Relaxed structures from a DFT study of a regular Si-Si bond near the interface of SiO2 on Si0.75Ge0.25(001) strained to Si

They can include metastable forms and reference structures, such as a clean host or a free molecule. Learned potentials proposed many of the starting structures, and made any amorphous part.

A reaction's end (Ge20H8O70Si113), relaxed in r2SCAN:
211
Lattice="10.8886 0 0 0 10.8886 0 0.5327 0.1803 30.2467" pbc="T T T"
O 2.847 8.212 0.136
O 8.362 2.722 0.238
Si 4.449 4.12 0.64
Si 1.689 7.118 0.582
Si 3.97 9.333 0.612
Si 1.32 1.305 0.706
Si 7.491 7.394 0.745
Si 9.184 9.117 0.737
Si 7.289 1.577 0.759
Si 9.474 3.795 0.825
Si 2.847 5.427 1.828
Si 5.616 8.219 1.924
Si 2.865 0.056 1.955
Si 8.356 5.541 1.954
Si 0.134 8.218 1.958
Si 5.726 2.781 2.055
Si 8.332 10.862 2.085
Si 0.081 2.628 2.169
Si 4.239 6.79 3.24
Si 4.251 1.417 3.315
Si 1.536 4.089 3.305
Si 1.508 9.572 3.33
Si 7.04 4.169 3.39
Si 9.736 6.821 3.363
Si 6.886 9.565 3.392
Si 9.65 1.294 3.508
Si 2.907 8.187 4.635
Si 2.91 2.776 4.694
Ge 0.175 5.427 4.746
Ge 5.568 5.465 4.728
Si 8.331 8.202 4.694
Ge 5.544 0.035 4.775
Si 8.349 2.772 4.768
Ge 0.162 10.838 4.828
Ge 1.555 1.414 6.136
Si 4.224 4.095 6.138
Ge 1.571 6.852 6.111
Ge 6.978 6.857 6.129
Si 4.189 9.514 6.123
Ge 6.965 1.426 6.159
Si 9.698 4.075 6.165
Si 9.644 9.493 6.172
Si 0.161 2.744 7.542
Si 5.581 2.773 7.53
Si 8.336 5.445 7.503
Si 2.902 5.464 7.52
Si 0.149 8.169 7.512
Si 5.577 8.21 7.511
Si 2.879 10.889 7.514
Si 8.326 10.903 7.527
Si 4.22 1.396 8.852
Si 9.671 1.386 8.896
Si 1.546 4.091 8.876
Si 6.98 4.1 8.88
Si 4.235 6.847 8.89
Si 9.685 6.806 8.861
Si 1.508 9.531 8.867
Si 6.949 9.553 8.875
Si 2.912 2.755 10.245
Si 8.328 8.177 10.196
Si 8.331 2.762 10.27
Ge 11.037 5.425 10.257
Ge 5.601 5.454 10.27
Si 2.879 8.217 10.254
Ge 5.559 10.927 10.252
Ge 11.025 10.875 10.275
Si 9.625 9.486 11.624
Ge 1.563 1.389 11.654
Ge 6.928 1.431 11.685
Si 4.244 4.084 11.669
Si 9.686 4.08 11.681
Ge 1.541 6.82 11.662
Ge 7.006 6.849 11.67
Si 4.193 9.584 11.66
Si 11.063 2.728 13.022
Si 2.937 5.448 13.045
Si 10.966 8.136 13.001
Si 5.587 8.253 12.971
Si 8.259 10.833 12.969
Si 5.564 2.798 13.13
Si 8.365 5.45 13.067
Si 2.885 10.922 13.109
Si 9.646 1.29 14.235
Si 4.299 6.902 14.342
Si 1.443 9.473 14.315
Si 1.569 4.074 14.377
Si 6.903 9.544 14.409
Si 4.215 1.431 14.527
Si 7.008 4.145 14.465
Si 9.67 6.819 14.476
Si 10.927 10.784 15.618
Si 8.402 2.66 15.654
Si 2.835 8.176 15.666
Ge 11.096 5.417 15.792
Ge 5.815 5.758 15.803
Si 8.289 8.233 15.787
Si 3.05 2.989 15.891
Ge 5.599 10.931 15.886
O 1.056 0.909 16.394
Si 10.075 3.63 16.959
Si 4.241 4.623 17.016
Si 7.319 1.188 17.119
Si 1.825 6.594 17.069
Si 3.978 9.623 17.076
Si 9.423 9.769 17.087
O 2.378 2.647 17.397
Si 0.846 2.085 17.504
Ge 6.955 7.193 17.482
O 3.067 5.642 17.597
O 8.383 10.93 17.634
H 3.043 10.545 17.778
O 5.009 4.001 18.315
H 9.502 3.996 18.257
O 6.811 2.042 18.417
O 1.122 7.275 18.375
O 9.978 8.981 18.424
Si 5.34 8.556 18.598
O 0.407 1.334 18.869
O 1.071 4.331 19.049
H 2.008 4.555 19.042
Si 6.303 3.424 19.086
O 9.614 6.404 19.145
Si 10.642 7.675 19.128
O 7.52 4.5 19.169
Si 8.024 6.044 19.361
O 5.944 9.825 19.473
O 4.734 7.511 19.726
H 0.72 4.717 19.858
Si 10.932 1.195 20.424
O 5.805 3.111 20.576
O 11.055 8.069 20.642
O 9.324 1.079 20.699
O 0.709 10.693 20.944
O 4.679 0.766 21.044
O 7.798 6.367 20.955
Si 5.639 10.361 20.976
O 0.609 2.47 21.213
O 3.239 2.911 21.269
Si 4.548 7.621 21.337
Si 4.724 2.325 21.472
Si 10.95 9.364 21.605
O 7.044 10.797 21.625
O 3.036 7.156 21.69
Si 8.607 0.17 21.846
O 1.562 4.858 21.798
O 4.881 9.155 21.765
O 9.372 9.631 21.883
Si 1.807 3.232 21.963
O 5.541 6.646 22.147
Si 7.048 6.12 22.379
Si 2.365 6.01 22.617
O 7.04 4.555 22.825
O 5.251 2.541 22.991
O 0.828 9.093 22.992
O 8.793 0.911 23.263
O 3.55 5.213 23.372
O 1.719 2.72 23.483
O 7.704 6.976 23.592
O 1.426 6.667 23.744
Si 6.272 3.506 23.805
H 2.189 3.188 24.183
Si 0.696 8.034 24.201
O 10.047 7.693 24.459
O 7.289 2.565 24.63
Si 8.156 1.202 24.71
O 5.438 4.366 24.899
Si 4.013 5.114 24.909
Si 8.597 7.212 24.922
O 7.236 10.817 25.154
O 1.346 8.633 25.533
O 2.847 4.208 25.589
O 4.127 6.582 25.554
O 9.392 1.445 25.723
O 8.72 5.808 25.736
O 8.002 8.376 25.89
O 5.483 8.851 25.959
H 2.86 10.595 26.055
Si 6.934 9.57 26.153
O 0.805 2.727 26.405
Si 4.591 7.679 26.655
Si 2.173 9.448 26.658
Si 10.2 2.251 26.861
Si 2.088 3.586 26.875
O 9.377 3.612 27.2
Si 8.994 5.192 27.209
O 3.278 8.404 27.268
O 3.15 2.62 27.61
O 5.309 4.179 27.656
O 6.982 10.196 27.653
O 1.686 4.816 27.829
O 5.444 6.86 27.774
O 1.147 9.988 27.789
O 10.22 6.037 27.886
O 5.427 1.469 27.953
O 10.384 1.206 28.092
O 7.638 5.368 28.066
Si 4.614 2.832 28.257
Si 6.056 5.465 28.337
Si 6.198 0.251 28.711
Si 0.609 5.561 28.774
Si 11.063 10.793 28.798
O 9.957 9.768 29.404
O 1.391 6.776 29.499
O 5.133 10.217 29.515
H 7.745 7.342 29.555
O 7.256 0.953 29.702
O 4.483 3.117 29.847
O 10.938 4.486 29.833
O 5.802 5.382 29.942
H 2.38 2.44 29.975
O 0.992 0.378 30.104

A reaction's end (Ge20H8O70Si113), relaxed in r2SCAN:
211
Lattice="10.8886 0 0 0 10.8886 0 0.5327 0.1803 30.2467" pbc="T T T"
O 2.827 8.186 0.14
O 8.336 2.696 0.24
Si 4.413 4.114 0.639
Si 1.667 7.094 0.589
Si 3.95 9.308 0.61
Si 1.292 1.265 0.707
Si 9.149 9.094 0.738
Si 7.257 1.555 0.755
Si 9.451 3.767 0.825
Si 7.464 7.364 0.753
Si 2.819 5.407 1.843
Si 5.589 8.188 1.929
Si 2.838 0.02 1.96
Si 5.689 2.755 2.047
Si 8.328 5.507 1.96
Si 0.103 8.19 1.958
Si 8.296 10.836 2.088
Si 0.055 2.595 2.168
Si 4.225 1.382 3.315
Si 1.509 4.054 3.309
Si 4.213 6.76 3.254
Si 1.481 9.534 3.336
Si 7.008 4.131 3.394
Si 9.71 6.786 3.365
Si 6.859 9.532 3.398
Si 9.623 1.26 3.51
Si 2.88 2.734 4.695
Ge 5.537 5.423 4.74
Si 2.877 8.148 4.651
Si 8.302 8.162 4.697
Si 8.317 2.731 4.776
Ge 0.144 5.387 4.751
Ge 0.131 10.797 4.832
Ge 5.513 10.886 4.78
Ge 1.529 1.37 6.141
Si 4.191 4.043 6.146
Ge 1.541 6.802 6.124
Ge 6.953 6.815 6.136
Si 4.163 9.474 6.135
Ge 6.937 1.379 6.17
Si 9.67 4.033 6.174
Si 9.616 9.447 6.178
Si 0.133 2.693 7.55
Si 5.545 2.719 7.541
Si 2.865 5.403 7.534
Si 8.306 5.401 7.514
Si 11.003 8.117 7.523
Si 5.55 8.163 7.523
Si 2.849 10.844 7.524
Si 8.295 10.847 7.538
Si 4.191 1.339 8.876
Si 9.644 1.331 8.9
Si 1.512 4.029 8.903
Si 6.943 4.051 8.882
Si 4.208 6.784 8.89
Si 9.652 6.756 8.882
Si 1.481 9.478 8.87
Si 6.925 9.497 8.899
Si 2.849 8.148 10.244
Si 8.295 8.118 10.234
Si 2.887 2.695 10.278
Si 8.29 2.703 10.259
Ge 5.572 5.401 10.284
Ge 10.991 5.363 10.28
Ge 10.995 10.814 10.28
Ge 5.53 10.863 10.28
Si 9.605 9.434 11.649
Ge 1.536 1.308 11.673
Ge 6.905 1.386 11.697
Si 4.227 4.031 11.697
Si 9.613 4.015 11.689
Ge 1.516 6.759 11.661
Ge 6.968 6.78 11.711
Si 4.176 9.476 11.664
Si 10.999 2.658 12.998
Si 10.94 8.056 13.012
Si 5.547 8.164 13.034
Si 8.229 10.786 12.984
Si 2.91 5.402 13.058
Si 8.29 5.357 13.123
Si 2.863 10.794 13.096
Si 5.554 2.747 13.165
Si 9.609 1.246 14.257
Si 1.489 4.024 14.312
Si 1.443 9.351 14.337
Si 4.262 6.812 14.435
Si 6.885 9.493 14.427
Si 4.209 1.3 14.466
Si 9.625 6.741 14.475
Si 6.941 4.097 14.604
Si 10.945 10.725 15.566
Si 8.399 2.605 15.737
Si 2.991 2.868 15.695
H 4.056 3.891 15.825
Ge 11.075 5.366 15.78
Si 2.822 8.09 15.769
Si 8.289 8.183 15.776
Ge 5.617 10.911 15.91
Ge 5.721 5.72 15.997
O 1.123 0.858 16.28
Si 10.129 3.572 16.984
Si 9.496 9.673 17.039
Si 1.803 6.447 17.131
Si 3.971 9.637 17.089
Si 7.388 1.082 17.199
O 2.443 2.643 17.259
Si 0.933 2.021 17.395
Ge 6.954 7.252 17.537
O 2.895 5.325 17.617
O 8.439 10.789 17.622
Si 4.467 4.89 17.786
H 3.025 10.569 17.76
O 5.144 3.405 18.027
O 10.094 8.883 18.342
H 9.745 3.939 18.36
O 1.136 7.07 18.481
O 7.072 1.845 18.603
Si 5.39 8.738 18.65
O 0.506 1.278 18.77
Si 6.424 3.262 19.048
O 7.568 4.433 18.994
O 4.899 5.473 19.244
O 9.591 6.373 19.183
Si 10.66 7.602 19.161
Si 7.998 5.981 19.327
H 4.605 6.371 19.482
O 6.026 9.992 19.503
O 4.65 7.873 19.867
Si 11.032 1.308 20.344
O 5.927 3.143 20.567
O 11.05 8.145 20.637
O 9.438 1.289 20.706
O 0.758 2.688 20.891
O 7.728 6.26 20.917
O 4.641 0.893 20.99
Si 5.706 10.575 20.988
O 0.747 10.808 20.952
O 3.325 3.131 21.157
Si 4.751 2.452 21.42
Si 4.605 7.891 21.504
O 7.088 0.247 21.576
O 1.666 5.1 21.624
Si 10.931 9.472 21.56
Si 8.668 0.367 21.808
Si 1.861 3.473 21.762
O 9.345 9.783 21.751
O 3.097 7.445 21.869
O 5.059 9.39 21.906
O 5.588 6.831 22.205
Si 7.047 6.158 22.382
Si 2.385 6.18 22.597
O 6.964 4.618 22.88
O 5.199 2.609 22.969
O 0.734 9.194 22.983
O 8.855 0.986 23.285
O 1.633 2.925 23.26
O 3.53 5.328 23.364
O 7.821 6.995 23.539
O 1.363 6.749 23.702
Si 6.21 3.538 23.827
H 2.062 3.337 24.018
Si 0.685 8.132 24.194
O 7.231 2.57 24.619
O 10.065 7.799 24.589
Si 8.124 1.221 24.702
O 5.356 4.368 24.927
Si 3.947 5.146 24.907
Si 8.611 7.242 24.931
O 7.206 10.813 25.097
O 2.755 4.23 25.531
O 1.443 8.747 25.461
O 4.062 6.59 25.602
O 8.722 5.83 25.737
O 9.311 1.448 25.774
O 7.928 8.372 25.879
O 5.425 8.865 25.948
Si 6.88 9.585 26.12
H 2.894 10.684 26.187
O 0.757 2.705 26.376
Si 4.55 7.698 26.678
Si 2.179 9.504 26.682
Si 2.032 3.587 26.83
Si 10.158 2.255 26.879
O 9.361 3.633 27.215
Si 8.967 5.211 27.216
O 3.25 8.433 27.307
O 3.115 2.644 27.565
O 6.931 10.227 27.614
O 5.272 4.194 27.66
O 1.62 4.807 27.795
O 5.413 6.88 27.792
O 1.081 9.979 27.774
O 10.176 6.054 27.923
O 5.371 1.477 27.97
O 10.359 1.22 28.117
O 7.599 5.378 28.051
Si 4.564 2.849 28.248
Si 6.021 5.477 28.341
Si 6.156 0.253 28.702
Si 0.575 5.547 28.777
Si 11.017 10.784 28.802
O 9.907 9.759 29.406
O 1.382 6.744 29.503
O 5.113 10.198 29.514
H 7.718 7.315 29.563
O 7.226 0.941 29.691
O 4.413 3.136 29.837
O 10.917 4.463 29.836
O 5.776 5.376 29.948
H 2.351 2.385 29.961
O 0.958 0.334 30.114

A reaction's end (Ge20H8O70Si113), relaxed in r2SCAN:
211
Lattice="10.8886 0 0 0 10.8886 0 0.5327 0.1803 30.2467" pbc="T T T"
O 2.826 8.197 0.145
O 8.341 2.711 0.236
Si 4.408 4.114 0.63
Si 1.667 7.102 0.585
Si 3.945 9.318 0.625
Si 1.292 1.274 0.703
Si 7.261 1.569 0.749
Si 7.461 7.375 0.744
Si 9.15 9.1 0.733
Si 9.457 3.778 0.826
Si 2.819 5.415 1.834
Si 5.592 8.2 1.929
Si 2.838 0.039 1.963
Si 5.694 2.769 2.039
Si 8.333 5.524 1.951
Si 0.104 8.203 1.951
Si 8.3 10.849 2.078
Si 0.06 2.606 2.167
Si 4.213 6.773 3.243
Si 4.23 1.403 3.31
Si 1.512 4.072 3.305
Si 1.478 9.552 3.328
Si 7.012 4.149 3.379
Si 9.711 6.805 3.359
Si 6.863 9.55 3.392
Si 9.623 1.274 3.502
Si 2.879 8.169 4.635
Si 2.891 2.761 4.69
Ge 0.15 5.411 4.744
Ge 5.543 5.442 4.722
Si 8.309 8.186 4.692
Si 8.321 2.753 4.76
Ge 0.133 10.818 4.825
Ge 5.521 10.909 4.773
Ge 1.535 1.396 6.123
Si 4.204 4.076 6.139
Ge 1.546 6.835 6.114
Ge 6.953 6.834 6.118
Si 4.164 9.497 6.118
Ge 6.944 1.407 6.159
Si 9.672 4.056 6.157
Si 9.62 9.475 6.175
Si 0.142 2.723 7.528
Si 5.56 2.752 7.532
Si 2.881 5.446 7.52
Si 8.308 5.425 7.494
Si 5.554 8.187 7.498
Si 11.014 8.154 7.517
Si 2.854 10.873 7.504
Si 8.306 10.885 7.531
Si 4.195 1.371 8.848
Si 9.664 1.369 8.892
Si 1.524 4.065 8.866
Si 6.963 4.078 8.879
Si 4.216 6.83 8.886
Si 9.651 6.787 8.854
Si 1.486 9.526 8.867
Si 6.925 9.522 8.864
Si 2.89 2.734 10.239
Ge 11.001 5.394 10.235
Si 2.865 8.213 10.244
Si 8.303 8.159 10.201
Ge 5.535 10.89 10.236
Si 8.326 2.742 10.26
Ge 5.575 5.428 10.263
Ge 11.011 10.866 10.293
Ge 6.933 1.38 11.642
Ge 1.472 6.839 11.614
Si 9.604 9.469 11.633
Ge 1.551 1.381 11.68
Si 4.222 4.055 11.659
Si 9.674 4.058 11.689
Ge 6.98 6.824 11.671
Si 4.173 9.566 11.67
Si 2.817 5.457 12.983
Si 10.933 8.116 13.011
Si 5.577 8.238 12.979
Si 8.234 10.809 12.969
Si 5.579 2.707 13.091
Si 11.042 2.718 13.056
Si 8.383 5.468 13.069
Si 2.861 10.888 13.133
Si 9.616 1.266 14.234
Si 1.413 9.435 14.319
Si 4.263 6.945 14.372
Si 6.896 9.516 14.424
Si 1.512 4.055 14.457
Si 7.093 4.123 14.452
H 4.101 4.918 14.532
Si 9.658 6.82 14.519
Si 4.184 1.352 14.582
O 4.233 3.931 14.595
H 5.093 3.881 15.067
Si 10.889 10.748 15.601
Si 8.418 2.642 15.688
Si 2.796 8.176 15.714
Si 8.28 8.235 15.821
Ge 11.069 5.423 15.857
Ge 5.59 10.877 15.903
Ge 5.8 5.77 15.965
Si 3.033 2.979 16.06
O 1.052 0.897 16.305
Si 10.075 3.612 17.013
Si 7.275 1.193 17.126
Si 3.964 9.609 17.116
Si 9.396 9.791 17.126
Si 1.796 6.611 17.152
Si 4.169 4.621 17.291
Si 0.784 1.981 17.482
O 2.285 2.58 17.552
Ge 6.981 7.221 17.565
O 8.344 10.948 17.663
O 3.003 5.685 17.764
H 3.05 10.558 17.809
O 6.736 2.098 18.376
H 9.599 3.967 18.36
O 1.079 7.317 18.43
O 9.927 9.004 18.469
O 5.005 4.14 18.602
Si 5.34 8.582 18.648
O 11.133 1.149 18.767
Si 6.335 3.438 19.19
O 7.578 4.487 19.235
O 9.614 6.433 19.231
Si 10.613 7.722 19.199
Si 8.036 6.045 19.438
O 5.907 9.883 19.496
O 4.764 7.539 19.785
Si 10.92 1.24 20.362
O 5.939 3.007 20.681
O 11.035 8.172 20.693
O 9.337 1.206 20.759
O 0.718 2.613 20.833
O 7.775 6.365 21.022
Si 5.639 10.405 21.012
O 0.712 10.802 21.012
O 4.627 0.768 21.121
O 3.309 3.004 21.233
Si 4.569 7.657 21.394
Si 4.738 2.333 21.522
O 1.604 4.973 21.607
O 7.048 10.897 21.602
O 3.037 7.28 21.74
Si 10.945 9.467 21.659
Si 1.812 3.355 21.756
O 4.968 9.171 21.831
Si 8.598 0.284 21.88
O 9.369 9.751 21.932
O 5.51 6.628 22.199
Si 7.018 6.113 22.44
Si 2.323 6.075 22.549
O 7.017 4.551 22.893
O 0.812 9.173 23.047
O 5.199 2.553 23.061
O 8.721 1.026 23.301
O 1.533 2.813 23.251
O 3.462 5.249 23.35
O 7.66 6.986 23.642
O 1.316 6.678 23.653
Si 6.213 3.526 23.873
H 1.988 3.209 24.002
Si 0.656 8.048 24.195
O 9.999 7.752 24.462
O 7.197 2.587 24.744
Si 8.08 1.229 24.76
O 5.356 4.425 24.912
Si 3.913 5.139 24.887
Si 8.574 7.231 24.953
O 7.184 10.809 25.148
O 2.759 4.199 25.538
O 4.007 6.599 25.561
O 1.337 8.559 25.551
O 9.313 1.433 25.784
O 8.731 5.823 25.754
O 7.969 8.381 25.93
O 5.444 8.831 25.94
H 2.787 10.584 26.02
Si 6.884 9.565 26.154
O 0.754 2.698 26.381
Si 4.536 7.678 26.649
Si 2.131 9.436 26.654
Si 2.03 3.576 26.838
Si 10.158 2.247 26.888
O 9.361 3.623 27.228
Si 8.967 5.2 27.23
O 3.258 8.437 27.295
O 3.104 2.627 27.581
O 5.276 4.163 27.65
O 6.922 10.195 27.651
O 1.622 4.806 27.793
O 5.394 6.843 27.752
O 1.094 9.983 27.772
O 10.173 6.047 27.937
O 5.363 1.458 27.963
O 10.363 1.216 28.127
O 7.594 5.368 28.056
Si 4.559 2.83 28.249
Si 6.011 5.456 28.324
Si 6.152 0.251 28.715
Si 0.583 5.549 28.779
Si 11.027 10.78 28.803
O 9.915 9.755 29.4
O 1.389 6.753 29.494
O 5.106 10.213 29.535
H 7.709 7.326 29.555
O 7.226 0.958 29.685
O 4.417 3.123 29.838
O 10.937 4.466 29.845
O 5.758 5.377 29.93
H 2.34 2.394 29.951
O 0.965 0.33 30.117

A reaction's end (Ge20H8O70Si113), relaxed in r2SCAN:
211
Lattice="10.8886 0 0 0 10.8886 0 0.5327 0.1803 30.2467" pbc="T T T"
O 2.807 8.186 0.146
O 8.318 2.702 0.237
Si 4.393 4.111 0.641
Si 1.652 7.091 0.593
Si 3.926 9.309 0.62
Si 1.271 1.264 0.711
Si 7.441 7.364 0.739
Si 9.128 9.095 0.724
Si 7.237 1.566 0.759
Si 9.441 3.763 0.826
Si 2.797 5.403 1.843
Si 8.31 5.509 1.947
Si 5.568 8.184 1.925
Si 2.813 0.021 1.965
Si 0.078 8.19 1.951
Si 5.668 2.759 2.052
Si 8.272 10.834 2.078
Si 10.918 2.587 2.173
Si 4.19 6.759 3.249
Si 4.199 1.385 3.315
Si 1.48 4.053 3.304
Si 1.452 9.534 3.333
Si 6.988 4.138 3.386
Si 9.683 6.789 3.358
Si 6.833 9.532 3.39
Si 9.592 1.255 3.508
Si 2.848 8.146 4.641
Si 2.846 2.734 4.689
Ge 0.114 5.386 4.744
Ge 5.512 5.424 4.733
Si 8.272 8.163 4.69
Si 8.287 2.731 4.765
Ge 0.099 10.794 4.828
Ge 5.484 10.884 4.774
Ge 1.492 1.371 6.134
Si 4.155 4.047 6.131
Ge 1.512 6.803 6.113
Ge 6.921 6.818 6.129
Si 4.13 9.472 6.126
Ge 6.903 1.384 6.159
Si 9.635 4.033 6.163
Si 9.581 9.449 6.172
Si 5.497 2.718 7.521
Si 10.982 2.694 7.541
Si 2.838 5.407 7.523
Si 8.268 5.397 7.502
Si 10.97 8.116 7.506
Si 5.515 8.162 7.516
Si 2.809 10.839 7.511
Si 8.257 10.852 7.527
Si 4.15 1.334 8.856
Si 9.598 1.336 8.893
Si 1.478 4.032 8.88
Si 6.881 4.056 8.859
Si 4.177 6.786 8.889
Si 9.62 6.755 8.859
Si 1.441 9.474 8.859
Si 6.887 9.501 8.886
Si 2.845 2.691 10.249
Si 8.212 2.706 10.229
Si 2.811 8.149 10.238
Si 8.266 8.119 10.204
Ge 5.54 5.407 10.293
Ge 10.964 5.37 10.254
Ge 10.948 10.808 10.265
Ge 5.477 10.856 10.267
Ge 1.491 1.308 11.642
Si 9.533 4.044 11.618
Si 9.563 9.423 11.637
Ge 6.852 1.369 11.687
Si 4.168 4.025 11.674
Ge 1.481 6.763 11.656
Ge 6.949 6.811 11.702
Si 4.131 9.473 11.667
Si 10.871 2.64 12.883
Si 2.855 5.387 13.049
Si 10.911 8.065 13.012
Si 5.521 8.173 13.039
Si 8.159 10.747 12.97
Si 5.488 2.733 13.141
Si 8.304 5.416 13.107
Si 2.802 10.791 13.089
Si 9.562 1.206 14.187
Si 1.305 4 14.193
Si 4.298 6.769 14.426
Si 1.409 9.34 14.362
Si 4.131 1.276 14.484
Si 6.939 4.122 14.508
Si 9.645 6.782 14.536
Si 6.841 9.493 14.475
H 4.42 4.018 15.088
Si 8.354 2.607 15.599
Si 2.652 2.74 15.598
Si 10.882 10.736 15.567
O 3.68 4.085 15.71
Si 2.848 8.057 15.724
Ge 11.129 5.376 15.824
Si 8.292 8.236 15.855
Ge 5.845 5.706 16.032
Ge 5.561 10.931 15.955
O 1.039 0.947 16.223
Si 9.982 3.62 16.908
Si 3.984 9.542 17.103
Si 9.412 9.823 17.13
Si 7.295 1.263 17.167
O 2.18 2.777 17.199
Si 1.939 6.455 17.189
Si 0.727 2.055 17.393
Si 4.451 4.566 17.558
Ge 7.07 7.161 17.623
H 4.336 3.106 17.704
O 8.358 10.986 17.688
O 3.105 5.505 17.845
H 3.016 10.421 17.824
H 9.476 4.008 18.229
O 6.852 2.307 18.353
O 1.179 7.241 18.401
O 10.055 9.027 18.422
Si 5.397 8.564 18.646
O 0.395 1.237 18.746
O 5.474 4.7 18.884
Si 10.759 7.763 19.179
Si 6.572 3.592 19.326
O 9.747 6.501 19.321
O 7.934 4.461 19.546
O 5.93 9.906 19.46
Si 8.193 6.076 19.554
O 4.763 7.585 19.8
Si 11.019 1.323 20.343
O 11.232 8.278 20.636
O 9.432 1.277 20.727
O 6.06 2.96 20.704
O 0.796 2.708 20.801
Si 5.703 10.436 20.981
O 0.814 10.9 21.017
O 4.674 0.784 21.123
O 7.856 6.509 21.097
O 3.4 3.061 21.155
Si 4.621 7.704 21.409
Si 4.804 2.355 21.503
O 7.129 10.95 21.509
O 1.697 5.041 21.58
Si 11.048 9.542 21.622
Si 1.915 3.425 21.714
Si 8.675 0.324 21.818
O 3.09 7.366 21.797
O 5.076 9.205 21.836
O 9.455 9.793 21.824
O 5.541 6.649 22.203
Si 7.055 6.176 22.474
Si 2.371 6.136 22.561
O 7.055 4.601 22.895
O 0.837 9.231 23.048
O 5.207 2.605 23.055
O 1.656 2.853 23.201
O 8.766 1.007 23.273
O 3.489 5.294 23.373
O 1.321 6.72 23.633
O 7.649 7.038 23.706
Si 6.245 3.562 23.858
H 2.103 3.238 23.962
Si 0.673 8.094 24.183
O 10.016 7.798 24.464
Si 8.105 1.23 24.723
O 7.235 2.595 24.693
O 5.393 4.447 24.917
Si 3.945 5.153 24.905
Si 8.602 7.274 24.987
O 7.199 10.819 25.129
O 2.791 4.2 25.544
O 1.368 8.589 25.539
O 4.023 6.605 25.593
O 9.327 1.437 25.76
O 8.762 5.858 25.773
O 5.473 8.832 25.941
O 8.011 8.421 25.975
H 2.792 10.622 26.049
Si 6.901 9.589 26.156
O 0.756 2.703 26.353
Si 4.555 7.696 26.666
Si 2.143 9.458 26.66
Si 2.025 3.583 26.826
Si 10.163 2.251 26.868
O 9.367 3.627 27.214
Si 8.963 5.202 27.239
O 3.278 8.467 27.3
O 3.076 2.632 27.596
O 6.913 10.231 27.646
O 5.237 4.181 27.658
O 1.592 4.812 27.771
O 5.401 6.862 27.78
O 1.088 9.976 27.776
O 5.338 1.47 27.969
O 7.575 5.345 28.046
O 10.146 6.047 27.982
O 10.366 1.219 28.109
Si 4.533 2.839 28.258
Si 5.998 5.458 28.335
Si 6.127 0.261 28.718
Si 0.57 5.535 28.789
Si 11.015 10.78 28.796
O 9.897 9.76 29.394
O 1.383 6.733 29.503
O 5.086 10.209 29.53
H 7.688 7.313 29.551
O 7.194 0.963 29.697
O 4.397 3.125 29.847
O 10.939 4.44 29.852
O 5.753 5.369 29.942
H 2.328 2.393 29.974
O 0.947 0.329 30.114
